Task: estimate the r2SCAN+SOC result for rhombohedral lithium silver copper arsenide (Li4AgCuAs2) (R3m, #160).
Answer: calculated band gap 0.25 eV

Q: What does PBE give for hexagonal potassium magnesium telluride (K6MgTe4) (P63mc, #186)?
A: The mean electron mass is 0.27 m_e.

Task: estimate the PBE result for rhombohedral ordered AlP0.4As0.6 (R3m, #160).
Answer: energy of formation -0.54 eV/atom

Q: What does PBEsol give for monoclinic indium gallium aluminum nitride (InGaAl4N6) (Cm, #8)?
A: The shortest distance from In to its first shell of neighbours is 2.095 Å and the longest distance from In to its first shell of neighbours is 2.124 Å.